DFT results

The reaction In* + iPrOH(g) → In(OiPr)* + H* (on O) at a top In atom (originally bonded to 5 O) on bare bixbyite In2O3(111) (1.78 nm² cell) was studied in r²SCAN+rVV10 (remark: not checked against measurements; a state may be metastable), where its reaction energy of the ligand's uptake equals -0.84 eV.